DFT-PBEsol run on (100) AlCoGe surface [#129], thickness t = 9.7 Å finished: surface energy = 1.56 J/m²
Stillinger-Weber (force field) run on ordered Cd0.2Hg0.6Zn0.2Te [#160] (remark: without LO-TO splitting) finished: highest zone-center phonon frequency = 260 cm⁻¹